Relaxed structures from a DFT study of these cases:
- Al on Si's site with added H near the interface of SiO2 on the polar faces of 4H-SiC
- Al on Si's site near the interface of SiO2 on the polar faces of 4H-SiC

They can include metastable forms and reference structures, such as a clean host or a free molecule. Learned potentials proposed many of the starting structures, and made any amorphous part.

A periodic cell (AlC91H9O63Si119), relaxed in r2SCAN:
283
Lattice="11.0972 0 0 -0.4268 11.089 0 -0.8096 0.6209 25.9901" pbc="T T T"
C 4.065 4.626 0.493
C 4.934 1.627 0.636
C 3.175 7.617 0.615
C 10.857 0.103 0.748
C 7.966 1.033 0.721
C 1.891 2.374 0.748
C 0.977 5.292 0.714
C 6.163 6.854 0.688
C 8.281 9.018 0.689
C 2.322 10.553 0.745
C 10.02 3.042 0.771
C 7.038 3.881 0.763
C 9.189 6.057 0.802
C 0.188 8.28 0.789
C 5.308 9.808 0.77
Si 3.63 2.89 1.224
Si 2.759 5.844 1.157
Si 6.599 2.166 1.333
Si 5.742 5.12 1.279
Si 7.859 7.312 1.337
Si 4.881 8.077 1.318
Si 1.901 8.811 1.329
Si 7.038 10.314 1.254
Si 4.037 11.035 1.349
Si 1.464 0.653 1.367
Si 0.611 3.571 1.372
Si 8.744 4.307 1.375
Si -0.219 6.575 1.421
Si 9.989 9.491 1.361
Si 9.639 1.355 1.479
C 2.757 5.833 3.112
C 1.473 0.66 3.249
C 6.597 2.142 3.221
C 3.624 2.89 3.154
C 8.742 4.344 3.248
C 5.732 5.101 3.181
C 7.882 7.309 3.224
C 4.881 8.063 3.203
C 1.91 8.799 3.218
C 10.007 9.513 3.245
C 7.039 10.305 3.177
C 4.039 11.028 3.23
C 9.609 1.377 3.314
C 0.624 3.601 3.251
C -0.212 6.562 3.274
Si 6.174 0.421 3.849
Si 3.189 1.171 3.848
Si 5.313 3.377 3.833
Si 2.345 4.118 3.813
Si 7.443 5.576 3.833
Si 4.453 6.331 3.811
Si 1.508 7.065 3.837
Si 6.593 8.567 3.813
Si 0.215 1.888 3.911
Si 8.303 2.618 3.875
Si 10.451 4.835 3.885
Si 9.596 7.796 3.867
Si 3.61 9.3 3.853
Si 0.625 10.019 3.87
Si 8.733 10.742 3.885
C 6.172 0.408 5.745
C 8.298 2.611 5.749
C 5.316 3.373 5.737
C 2.346 4.119 5.727
C 7.447 5.57 5.728
C 4.46 6.332 5.718
C 1.51 7.069 5.725
C 6.599 8.554 5.716
C 3.188 1.165 5.753
C 0.204 1.891 5.787
C 10.446 4.843 5.762
C 9.606 7.799 5.754
C 3.613 9.298 5.751
C 0.626 10.023 5.768
C 8.732 10.746 5.769
Si 7.897 7.291 6.267
Si 1.484 0.664 6.401
Si 9.583 1.389 6.384
Si 6.589 2.13 6.375
Si 3.614 2.887 6.384
Si 0.641 3.624 6.381
Si 8.733 4.332 6.375
Si 5.73 5.102 6.358
Si 2.767 5.837 6.379
Si -0.189 6.571 6.373
Si 4.878 8.054 6.36
Si 1.912 8.792 6.387
Si 10.016 9.527 6.397
Si 7.025 10.282 6.385
Si 4.04 11.02 6.388
H 7.028 8.157 7.776
C 8.698 4.291 8.22
C 5.723 5.097 8.246
C -0.145 6.614 8.216
C 7.742 7.444 8.195
C 1.482 0.673 8.291
C 9.58 1.382 8.258
C 6.567 2.118 8.259
C 3.609 2.882 8.284
C 0.638 3.632 8.258
C 2.768 5.838 8.28
C 4.874 8.059 8.272
C 1.914 8.812 8.278
C 10.024 9.538 8.285
C 7.02 10.29 8.293
C 4.035 11.019 8.287
Si 10.022 3.11 8.847
Si 6.997 3.841 8.839
Al 9.169 6.112 8.813
Si 7.87 0.931 8.92
Si 4.878 1.649 8.943
Si 1.902 2.408 8.927
Si 4.027 4.601 8.923
Si 1.049 5.361 8.905
Si 6.096 6.789 8.943
Si 3.174 7.569 8.921
Si 0.214 8.296 8.902
Si 5.303 9.79 8.937
Si 2.334 10.528 8.921
Si -0.657 11.273 8.915
Si 8.337 9.112 8.962
C 10.04 3.108 10.714
C 6.979 3.854 10.694
C 9.142 6.148 10.738
C 7.873 0.93 10.834
C 1.901 2.416 10.835
C 4.03 4.613 10.832
C 1.04 5.354 10.823
C 6.155 6.831 10.814
C 3.186 7.574 10.829
C 0.192 8.305 10.8
C 8.294 9.059 10.829
C 5.306 9.788 10.839
C 2.324 10.531 10.81
C -0.671 11.283 10.808
C 4.875 1.655 10.874
Si 8.726 4.382 11.116
Si 1.469 0.683 11.421
Si 5.763 5.086 11.411
Si -0.279 6.572 11.413
Si 7.882 7.301 11.422
Si 1.89 8.806 11.432
Si 10.02 9.552 11.42
Si 9.582 1.44 11.462
Si 6.602 2.173 11.463
Si 3.594 2.905 11.509
Si 0.594 3.632 11.459
Si 2.752 5.849 11.464
Si 4.89 8.067 11.486
Si 7.014 10.293 11.463
Si 4.016 11.005 11.492
C 8.728 4.336 12.844
C 1.472 0.683 13.279
C 5.808 5.083 13.29
C -0.288 6.542 13.325
C 7.886 7.282 13.32
C 1.872 8.803 13.308
C 10.012 9.565 13.288
C 7.014 10.287 13.35
C 9.579 1.458 13.444
C 6.612 2.181 13.399
C 0.558 3.632 13.419
C 2.776 5.865 13.372
C 4.91 8.061 13.427
C 4.013 10.986 13.415
C 3.576 2.926 13.473
Si 7.631 5.441 13.821
Si 8.349 2.883 13.904
Si 10.187 4.799 13.868
Si 4.545 6.302 13.941
Si 1.415 7.079 13.917
Si 9.589 7.82 13.877
Si 0.614 10.052 13.905
Si 8.725 10.786 13.949
Si 6.161 0.435 13.982
Si 3.157 1.154 13.976
Si 0.22 1.882 14.005
Si 5.34 3.416 13.981
Si 6.652 8.535 13.994
Si 2.238 4.202 14.054
Si 3.547 9.223 14.05
C 8.713 4.41 15.171
H 1.271 7.159 15.365
O 9.528 7.962 15.508
O 6.044 0.439 15.599
O 2.954 1.037 15.609
O 5.5 3.625 15.615
O 4.78 6.165 15.573
O 6.976 8.587 15.629
O 0.669 10.222 15.553
O 8.729 10.535 15.584
O 0.425 1.668 15.668
O 1.988 4.487 15.674
O 3.319 8.95 15.669
Si 1.529 0.556 16.238
Si 8.478 9.026 16.157
H 8.694 4.452 16.257
Si 5.175 4.915 16.54
H 10.389 1.759 17.096
Si 2.39 5.135 17.113
O 2.436 6.752 17.119
Si 3.073 8.248 17.127
Si 6.212 0.757 17.159
O 7.44 1.792 17.321
O 3.87 4.569 17.43
O 6.265 5.284 17.671
O 8.747 8.98 17.726
O 1.648 0.425 17.84
O 4.877 1.468 17.759
O 4.538 8.181 17.794
O 6.068 10.417 17.885
O 10.009 1.545 17.961
O 2.088 9.112 18.081
O 1.488 4.579 18.337
Si 8.597 2.163 18.389
O 8.71 3.785 18.527
Si 5.569 9.072 18.647
O 8.941 6.495 18.709
Si 8.382 8 18.955
Si 1.472 10.333 18.95
O 6.771 8.075 19.061
Si 4.547 2.222 19.16
O 2.983 2.6 19.293
Si 5.873 5.046 19.268
O 5.477 3.491 19.436
Si 8.693 5.089 19.491
O 0.053 10.022 19.65
Si 1.872 3.703 19.661
H 4.823 5.944 19.739
O 8.151 1.459 19.779
O 4.833 9.552 19.99
O 7.22 5.242 20.148
O 0.517 3 20.207
O 2.492 10.677 20.184
O 4.962 1.165 20.303
O 9.037 8.598 20.293
O 9.796 4.881 20.648
Si 4.046 10.767 20.681
Si 10.086 9.704 20.822
O 2.428 4.655 20.881
Si 8.662 1.176 21.279
Si -0.526 3.613 21.3
O 9.254 11.002 21.316
O 9.507 2.491 21.732
O 1.053 6.709 21.748
O -0.23 9.038 22.078
O 7.346 0.932 22.211
Si 1.647 5.257 22.174
O 4.513 10.667 22.231
O 0.402 4.232 22.5
Si 0.194 7.646 22.752
Si 5.621 11.52 23.068
O 9.967 6.8 23.195
O 2.532 5.52 23.506
O 5.226 1.568 23.837
O 1.142 7.918 24.044
O 8.839 4.456 24.089
O 4.101 3.696 24.209
O 9.776 2.027 24.307
O 5.085 5.981 24.303
O 3.941 8.173 24.259
O 6.683 8.239 24.268
O 2.397 10.111 24.326
O 8.713 10.37 24.322
O 6.163 10.645 24.302
O 0.005 11.226 24.321
O 2.622 1.578 24.355
Si 9.596 5.874 24.46
Si 3.68 5.173 24.598
Si 4.073 2.202 24.743
Si 5.326 7.505 24.809
Si 2.447 8.555 24.756
Si 7.321 9.663 24.825
Si 1.504 11.312 24.892
Si 9.639 11.619 24.874
Si 8.807 3.117 25.033
O 7.454 2.134 25.313
O -0.087 5.658 25.273
O 8.555 6.759 25.344
H 1 3.006 25.643
H 6.26 4.488 25.658
H -0.64 8.854 25.684
H 4.464 10.441 25.668

A periodic cell (AlC91H9O63Si119), relaxed in r2SCAN:
283
Lattice="11.0972 0 0 -0.4268 11.089 0 -0.8096 0.6209 25.9901" pbc="T T T"
C 4.06 4.635 0.495
C 4.93 1.636 0.636
C 3.167 7.625 0.613
C 7.96 1.043 0.722
C 0.971 5.301 0.717
C 6.156 6.863 0.688
C 8.275 9.027 0.69
C 2.316 10.561 0.745
C 10.85 0.111 0.751
C 1.885 2.382 0.75
C 10.013 3.051 0.774
C 7.032 3.89 0.767
C 9.182 6.066 0.804
C 0.181 8.288 0.79
C 5.301 9.817 0.768
Si 3.625 2.899 1.225
Si 2.753 5.852 1.158
Si 6.594 2.175 1.336
Si 5.737 5.13 1.282
Si 7.852 7.321 1.339
Si 4.873 8.085 1.315
Si 1.893 8.819 1.328
Si 7.031 10.324 1.252
Si 4.031 11.044 1.349
Si 1.458 0.661 1.368
Si 0.604 3.579 1.374
Si 8.737 4.316 1.38
Si -0.226 6.584 1.424
Si 9.982 9.499 1.364
Si 9.632 1.364 1.482
C 2.751 5.842 3.112
C 6.592 2.152 3.224
C 3.619 2.898 3.155
C 5.727 5.111 3.184
C 7.872 7.32 3.224
C 4.871 8.073 3.198
C 1.902 8.808 3.216
C 9.998 9.52 3.247
C 7.032 10.317 3.172
C 4.033 11.038 3.23
C 1.467 0.668 3.251
C 9.602 1.386 3.318
C 0.618 3.609 3.254
C 8.736 4.354 3.253
C -0.221 6.571 3.278
Si 6.169 0.431 3.85
Si 3.183 1.179 3.849
Si 5.309 3.387 3.835
Si 2.34 4.126 3.814
Si 7.437 5.59 3.842
Si 4.448 6.341 3.811
Si 1.501 7.074 3.836
Si 6.581 8.58 3.805
Si 0.209 1.895 3.913
Si 8.297 2.628 3.879
Si 10.446 4.843 3.886
Si 9.583 7.804 3.875
Si 3.602 9.31 3.851
Si 0.616 10.026 3.87
Si 8.725 10.75 3.886
C 6.168 0.419 5.747
C 5.313 3.381 5.74
C 2.344 4.125 5.729
C 7.442 5.596 5.738
C 4.455 6.345 5.718
C 1.504 7.078 5.724
C 6.566 8.585 5.697
C 3.601 9.31 5.746
C 3.182 1.173 5.754
C 0.199 1.896 5.789
C 8.296 2.624 5.755
C 10.446 4.85 5.766
C 9.58 7.805 5.764
C 0.617 10.028 5.768
C 8.722 10.75 5.77
Si 7.833 7.356 6.282
Si 1.479 0.667 6.401
Si 9.578 1.39 6.383
Si 6.587 2.137 6.376
Si 3.612 2.893 6.384
Si 0.64 3.628 6.382
Si 8.734 4.348 6.376
Si 5.728 5.112 6.358
Si 2.765 5.845 6.376
Si -0.199 6.579 6.367
Si 4.869 8.073 6.356
Si 1.905 8.8 6.384
Si 10.008 9.527 6.395
Si 7.012 10.279 6.385
Si 4.035 11.029 6.386
C 8.723 4.283 8.233
C 5.734 5.111 8.248
H 7.89 6.272 8.167
C -0.077 6.614 8.211
C 7.73 7.365 8.169
C 1.477 0.665 8.293
C 9.582 1.364 8.258
C 6.577 2.112 8.262
C 3.614 2.882 8.286
C 0.646 3.626 8.262
C 2.79 5.837 8.279
C 4.84 8.085 8.258
C 1.912 8.818 8.278
C 10.01 9.51 8.284
C 7.018 10.249 8.284
C 4.037 11.026 8.285
Si 7.007 3.841 8.847
Si 7.876 0.903 8.919
Si 4.883 1.65 8.943
Si 1.908 2.398 8.929
Si 10.035 3.083 8.852
Si 4.044 4.6 8.922
Si 1.092 5.348 8.909
Al 9.374 6.019 8.922
Si 6.059 6.855 8.906
Si 3.166 7.574 8.92
Si 0.224 8.299 8.906
Si 8.311 9.029 8.928
Si 5.3 9.788 8.926
Si 2.337 10.529 8.92
Si -0.664 11.249 8.914
C 10.049 3.093 10.719
C 6.988 3.848 10.7
C 7.878 0.916 10.832
C 1.907 2.406 10.837
C 4.038 4.607 10.832
C 1.053 5.344 10.83
C 9.167 6.128 10.791
C 6.158 6.833 10.794
C 3.19 7.568 10.83
C 0.199 8.293 10.805
C 8.295 9.036 10.81
C 5.308 9.783 10.832
C 2.329 10.524 10.811
C -0.669 11.268 10.808
C 4.881 1.65 10.874
Si 8.734 4.358 11.137
Si 1.472 0.672 11.42
Si 5.771 5.088 11.402
Si -0.253 6.563 11.446
Si 7.883 7.292 11.42
Si 1.897 8.8 11.435
Si 10.018 9.536 11.414
Si 9.587 1.423 11.465
Si 6.608 2.162 11.463
Si 3.6 2.899 11.509
Si 0.603 3.62 11.465
Si 2.764 5.843 11.468
Si 4.895 8.063 11.483
Si 7.018 10.276 11.454
Si 4.021 10.999 11.49
C 8.736 4.317 12.861
C 1.476 0.673 13.279
C 5.815 5.077 13.285
C -0.274 6.531 13.349
C 7.891 7.269 13.321
C 1.879 8.795 13.311
C 10.015 9.551 13.285
C 7.02 10.274 13.343
C 9.584 1.445 13.447
C 6.618 2.17 13.4
C 0.565 3.622 13.424
C 2.785 5.856 13.376
C 4.916 8.053 13.425
C 4.019 10.978 13.413
C 3.582 2.917 13.473
Si 7.636 5.43 13.827
Si 8.354 2.866 13.917
Si 10.195 4.785 13.883
Si 4.554 6.294 13.941
Si 1.429 7.073 13.93
Si 9.593 7.809 13.881
Si 0.617 10.042 13.904
Si 8.729 10.773 13.947
Si 6.167 0.423 13.98
Si 3.162 1.144 13.975
Si 0.226 1.87 14.007
Si 5.346 3.408 13.976
Si 6.658 8.525 13.993
Si 2.246 4.192 14.057
Si 3.554 9.215 14.051
C 8.718 4.398 15.184
H 1.296 7.16 15.377
O 9.529 7.953 15.512
O 6.052 0.425 15.597
O 2.959 1.025 15.608
O 5.507 3.618 15.61
O 4.789 6.159 15.572
O 6.978 8.578 15.629
O 0.67 10.212 15.552
O 8.731 10.526 15.582
O 0.431 1.66 15.67
O 1.993 4.481 15.675
O 3.328 8.943 15.67
Si 1.533 0.546 16.238
Si 8.479 9.019 16.158
H 8.698 4.445 16.27
Si 5.184 4.907 16.538
H 10.396 1.752 17.101
Si 2.398 5.127 17.115
O 2.446 6.744 17.125
Si 3.08 8.242 17.129
Si 6.216 0.747 17.157
O 7.442 1.787 17.319
O 3.878 4.559 17.427
O 6.274 5.276 17.668
O 8.749 8.974 17.727
O 4.879 1.457 17.756
O 4.545 8.175 17.797
O 1.227 11.507 17.839
O 6.076 10.409 17.886
O 10.009 1.529 17.96
O 2.092 9.105 18.081
O 1.495 4.572 18.338
Si 8.599 2.155 18.387
O 8.72 3.777 18.522
O 8.947 6.487 18.704
Si 5.575 9.066 18.651
Si 8.387 7.991 18.954
Si 1.476 10.326 18.951
O 6.776 8.066 19.064
Si 4.554 2.213 19.157
O 2.99 2.596 19.294
Si 5.881 5.037 19.265
O 5.487 3.481 19.428
Si 8.7 5.08 19.487
O 0.057 10.018 19.649
Si 1.878 3.697 19.663
H 4.83 5.932 19.736
O 8.148 1.455 19.777
O 4.84 9.546 19.993
O 7.228 5.232 20.145
O 0.524 2.992 20.207
O 2.497 10.67 20.184
O 4.968 1.157 20.301
O 9.045 8.586 20.292
O 9.803 4.873 20.644
Si 4.051 10.761 20.682
Si 10.088 9.699 20.821
O 2.43 4.652 20.883
Si 8.661 1.171 21.278
Si -0.521 3.605 21.298
O 9.249 10.994 21.31
O 9.511 2.483 21.729
O 1.048 6.705 21.748
O -0.227 9.039 22.078
O 7.345 0.932 22.211
Si 1.646 5.254 22.175
O 4.514 10.665 22.233
O 0.404 4.226 22.5
Si 0.192 7.644 22.752
Si 5.619 11.524 23.068
O 9.962 6.804 23.196
O 2.528 5.521 23.507
O 5.219 1.573 23.831
O 1.14 7.918 24.043
O 8.832 4.464 24.09
O 4.103 3.703 24.212
O 9.767 2.036 24.31
O 5.08 5.991 24.302
O 3.936 8.184 24.259
O 6.677 8.248 24.267
O 2.386 10.118 24.323
O 8.708 10.378 24.323
O 6.16 10.655 24.306
O -0.002 11.239 24.321
O 2.619 1.586 24.356
Si 9.589 5.881 24.463
Si 3.677 5.18 24.6
Si 4.071 2.208 24.743
Si 5.321 7.514 24.81
Si 2.441 8.562 24.756
Si 7.317 9.671 24.827
Si 1.498 11.321 24.892
Si 9.632 11.628 24.877
Si 8.799 3.126 25.036
O 7.445 2.146 25.314
O -0.095 5.665 25.277
O 8.547 6.767 25.346
H 0.994 3.015 25.645
H 6.255 4.499 25.662
H -0.65 8.861 25.684
H 4.456 10.45 25.666

A periodic cell (AlC91H9O63Si119), relaxed in r2SCAN:
283
Lattice="11.0972 0 0 -0.4268 11.089 0 -0.8096 0.6209 25.9901" pbc="T T T"
C 4.066 4.629 0.497
C 4.933 1.629 0.635
C 3.175 7.62 0.62
C 7.964 1.034 0.728
C 1.889 2.376 0.749
C 0.976 5.295 0.719
C 6.162 6.857 0.695
C 8.279 9.02 0.696
C 2.32 10.555 0.745
C 10.854 0.103 0.753
C 10.017 3.044 0.776
C 7.037 3.883 0.768
C 9.187 6.059 0.81
C 0.186 8.281 0.793
C 5.307 9.81 0.776
Si 3.628 2.892 1.224
Si 2.759 5.846 1.161
Si 6.597 2.168 1.335
Si 5.743 5.123 1.286
Si 7.857 7.314 1.347
Si 4.882 8.079 1.327
Si 1.899 8.814 1.33
Si 7.036 10.313 1.264
Si 1.462 0.655 1.369
Si 0.609 3.572 1.374
Si 8.741 4.309 1.383
Si -0.221 6.578 1.428
Si 9.987 9.491 1.369
Si 4.035 11.037 1.351
Si 9.637 1.356 1.483
C 2.758 5.836 3.113
C 6.594 2.143 3.221
C 3.623 2.893 3.154
C 5.735 5.105 3.189
C 7.881 7.311 3.234
C 4.884 8.067 3.214
C 1.909 8.802 3.218
C 7.036 10.302 3.188
C 4.036 11.031 3.23
C 1.471 0.662 3.25
C 9.607 1.377 3.317
C 0.623 3.602 3.253
C 8.739 4.346 3.256
C -0.215 6.565 3.282
C 10.003 9.511 3.253
Si 3.186 1.174 3.848
Si 5.313 3.38 3.834
Si 2.344 4.12 3.813
Si 4.454 6.335 3.816
Si 1.509 7.068 3.835
Si 6.598 8.562 3.839
Si 6.171 0.423 3.851
Si 0.213 1.889 3.912
Si 8.3 2.617 3.874
Si 10.451 4.835 3.886
Si 7.444 5.584 3.852
Si 9.589 7.795 3.886
Si 3.609 9.303 3.855
Si 0.622 10.02 3.872
Si 8.729 10.742 3.891
C 6.167 0.411 5.744
C 8.295 2.607 5.745
C 5.315 3.377 5.737
C 2.347 4.122 5.727
C 4.463 6.339 5.721
C 1.516 7.073 5.721
C 3.61 9.305 5.75
C 3.183 1.171 5.753
C 0.201 1.891 5.788
C 10.448 4.842 5.764
C 7.452 5.581 5.751
C 9.597 7.795 5.776
C 6.601 8.551 5.752
C 0.622 10.025 5.768
C 8.725 10.743 5.772
Si 1.481 0.665 6.4
Si 9.579 1.383 6.38
Si 6.585 2.132 6.373
Si 3.614 2.89 6.383
Si 0.643 3.623 6.379
Si 8.732 4.324 6.362
Si 5.733 5.106 6.36
Si 2.773 5.841 6.375
Si -0.181 6.573 6.36
Si 7.886 7.303 6.361
Si 4.879 8.066 6.367
Si 1.911 8.797 6.385
Si 10.012 9.525 6.398
Si 7.013 10.28 6.391
Si 4.035 11.026 6.386
C 8.71 4.231 8.207
C 5.733 5.119 8.245
C -0.081 6.609 8.202
C 7.745 7.442 8.247
C 1.476 0.672 8.291
C 9.579 1.363 8.255
C 6.561 2.131 8.258
C 3.611 2.888 8.284
C 0.644 3.627 8.259
C 2.79 5.84 8.276
C 4.84 8.088 8.261
C 1.901 8.817 8.278
C 10.002 9.529 8.284
C 6.989 10.323 8.283
C 4.024 11.031 8.285
Si 10.037 3.07 8.846
Si 6.994 3.851 8.838
Al 9.364 5.922 8.812
Si 7.862 0.942 8.918
Si 4.875 1.655 8.941
Si 1.908 2.403 8.927
Si 4.043 4.606 8.921
Si 1.093 5.349 8.904
Si 6.069 6.855 8.894
Si 3.163 7.578 8.919
Si 0.203 8.3 8.902
Si 8.27 9.137 8.911
Si 5.291 9.801 8.926
Si 2.328 10.531 8.918
Si -0.662 11.258 8.912
H 8.178 7.021 9.172
C 10.044 3.1 10.713
C 6.98 3.856 10.693
C 9.154 6.133 10.73
C 7.871 0.932 10.832
C 1.904 2.414 10.834
C 4.034 4.614 10.83
C 1.048 5.35 10.822
C 6.155 6.841 10.791
C 3.184 7.575 10.828
C 0.189 8.301 10.798
C 8.285 9.058 10.804
C 5.302 9.792 10.832
C 2.322 10.53 10.809
C -0.673 11.279 10.806
C 4.875 1.657 10.873
Si 8.725 4.368 11.121
Si 1.467 0.681 11.419
Si 5.766 5.098 11.399
Si -0.268 6.569 11.416
Si 7.878 7.304 11.423
Si 1.888 8.806 11.43
Si 10.009 9.548 11.408
Si 9.581 1.433 11.463
Si 6.6 2.173 11.461
Si 3.596 2.906 11.507
Si 0.599 3.628 11.46
Si 2.758 5.85 11.464
Si 4.891 8.07 11.477
Si 7.011 10.291 11.455
Si 4.014 11.006 11.489
C 8.731 4.332 12.847
C 1.471 0.682 13.277
C 5.81 5.086 13.282
C -0.286 6.54 13.325
C 7.889 7.28 13.314
C 1.871 8.803 13.306
C 10.009 9.562 13.28
C 7.013 10.287 13.344
C 9.579 1.456 13.444
C 6.612 2.181 13.397
C 0.56 3.631 13.419
C 2.779 5.865 13.372
C 4.911 8.062 13.421
C 4.013 10.986 13.411
C 3.577 2.926 13.472
Si 7.631 5.439 13.819
Si 8.349 2.879 13.906
Si 10.19 4.797 13.87
Si 4.548 6.304 13.937
Si 1.418 7.079 13.917
Si 9.592 7.82 13.872
Si 0.611 10.051 13.9
Si 8.724 10.783 13.946
Si 6.16 0.434 13.978
Si 3.157 1.153 13.974
Si 0.22 1.88 14.005
Si 5.341 3.418 13.975
Si 6.652 8.536 13.988
Si 3.548 9.223 14.046
Si 2.241 4.201 14.054
C 8.714 4.411 15.172
H 1.273 7.159 15.364
O 9.529 7.958 15.503
O 0.665 10.22 15.548
O 6.047 0.438 15.595
O 2.954 1.034 15.607
O 5.503 3.628 15.609
O 4.785 6.168 15.569
O 6.977 8.581 15.623
O 8.728 10.532 15.58
O 0.426 1.668 15.668
O 1.988 4.486 15.672
O 3.321 8.949 15.665
Si 1.527 0.553 16.236
Si 8.479 9.022 16.153
H 8.694 4.456 16.258
Si 5.179 4.917 16.535
H 10.393 1.756 17.101
Si 2.392 5.135 17.111
O 2.438 6.752 17.114
Si 3.075 8.248 17.124
Si 6.213 0.752 17.156
O 7.438 1.792 17.321
O 3.873 4.57 17.425
O 6.27 5.285 17.665
O 8.75 8.974 17.721
O 4.876 1.457 17.758
O 4.54 8.18 17.793
O 1.221 11.512 17.838
O 6.076 10.411 17.877
O 10.006 1.531 17.959
O 2.088 9.111 18.078
O 1.492 4.58 18.337
Si 8.597 2.159 18.388
O 8.719 3.781 18.522
Si 5.574 9.07 18.644
O 8.947 6.49 18.704
Si 1.474 10.331 18.949
Si 8.387 7.995 18.951
O 6.774 8.07 19.057
Si 4.551 2.218 19.157
O 2.987 2.602 19.29
Si 5.879 5.043 19.262
O 5.485 3.487 19.423
Si 8.699 5.084 19.487
Si 1.876 3.703 19.661
H 4.828 5.938 19.736
O 0.057 10.021 19.651
O 8.149 1.457 19.779
O 4.842 9.555 19.986
O 7.225 5.236 20.142
O 0.521 2.997 20.204
O 2.497 10.674 20.18
O 4.964 1.165 20.304
O 9.043 8.592 20.288
O 9.8 4.876 20.646
Si 4.052 10.767 20.68
Si 10.088 9.699 20.822
O 2.43 4.655 20.882
Si 8.662 1.172 21.279
Si -0.522 3.608 21.299
O 9.251 10.995 21.313
O 9.512 2.484 21.73
O 1.051 6.707 21.752
O -0.23 9.036 22.079
O 7.347 0.931 22.213
Si 1.648 5.255 22.177
O 4.517 10.664 22.23
O 0.405 4.227 22.5
Si 0.194 7.644 22.757
Si 5.622 11.52 23.069
O 9.965 6.801 23.201
O 2.532 5.519 23.508
O 5.222 1.569 23.833
O 1.143 7.918 24.048
O 8.836 4.458 24.093
O 4.104 3.698 24.212
O 9.773 2.029 24.312
O 5.086 5.985 24.306
O 3.941 8.176 24.263
O 6.682 8.241 24.273
O 2.394 10.113 24.327
O 8.711 10.371 24.326
O 6.162 10.648 24.306
O 0.002 11.229 24.322
O 2.62 1.58 24.355
Si 9.593 5.876 24.466
Si 3.681 5.175 24.602
Si 4.072 2.203 24.743
Si 5.326 7.508 24.816
Si 2.446 8.558 24.761
Si 7.319 9.665 24.832
Si 1.502 11.314 24.893
Si 9.636 11.62 24.879
Si 8.803 3.118 25.038
O 7.451 2.134 25.318
O -0.09 5.661 25.279
O 8.55 6.76 25.351
H 0.997 3.008 25.644
H 6.26 4.494 25.663
H -0.645 8.854 25.688
H 4.466 10.441 25.673
